Simulation summary

Task: estimate the r²SCAN+rVV10 with HSE06 band edges result for AgAlTe2(110) grown on Al5C3N(0001).
Answer: valence band offset ΔEv (positive if lower in the substrate) 0.69 eV and conduction band offset ΔEc (positive if lower in the substrate) 0.35 eV

Task: estimate the r²SCAN+rVV10 result for C2/m Ga4GeO8(20-1) on P63mc PbI2(0001) [4H polytype].
Answer: work of separation 0.21 J/m2, shortest interatomic distance across the interface 2.61 Å and dipole-induced potential shift at the interface 0.15 eV

Q: What does r²SCAN+rVV10 give for In2Si2O7(010) covered by IrO2(110)?
A: The shortest interatomic distance across the interface is 2.09 Å and the dipole-induced potential shift at the interface is 0.41 eV.

Task: estimate the r²SCAN+rVV10 with HSE06 band edges result for the ZnPS3/WSi2N4 vdW heterojunction (remark: this method failed a lab check: barrier for holes).
Answer: valence band offset ΔEv (positive if lower in the top layer) 1.076 eV

Q: What does r²SCAN+rVV10 with HSE06 band edges give for Cu3Au(100) on CaO2(001) (remark: this method failed a lab check: a barrier's change between two metals on one substrate)?
A: The electron injection barrier is 3.25 eV and the hole injection barrier is 1.86 eV.

Task: estimate the DFT (r2SCAN) result for a FeMo gate electrode on a-Al2O3 (remark: a learned potential made the glass).
Answer: vacuum work function of the separated metal slab 4.091 eV and work per unit area to separate the interface without relaxation 2.252 J/m2

Task: estimate the DFT (r2SCAN) result for Ni5Ga3 on O-terminated diamond(001).
Answer: interfacial energy γ -1.74 J/m2

Task: estimate the r²SCAN with HSE06 band edges result for RhAs/Si(001) (remark: this method failed its lab check).
Answer: electron injection barrier 0.63 eV and hole injection barrier 0.49 eV